Benchmark for cubic perovskite SrZrO3

### Lattice constant a
| source | value | notes |
|---|---|---|
| DFT-PBEsol | 4.13 Å | calculated |
| DFT-PBE | 4.173 Å | calculated |
| DFT (LDA) | 4.103 Å | calculated |
| DFT-r2SCAN | 4.15 Å | calculated |
| expt. | 4.154 Å | cubic perovskite |

### Density
| source | value | notes |
|---|---|---|
| DFT-r2SCAN | 5.28 g/cm³ | calculated |
| DFT-PBE | 5.185 g/cm³ | calculated |
| DFT-PBEsol | 5.346 g/cm³ | calculated |
| PBE0 | 5.32 g/cm³ | calculated |
| DFT (LDA) | 5.453 g/cm³ | calculated |
| r²SCAN+rVV10 | 5.32 g/cm³ | calculated |
| DFT-HSE06 | 5.32 g/cm³ | calculated |
| expt. | 5.48 g/cm³ | cubic perovskite, pycnometry |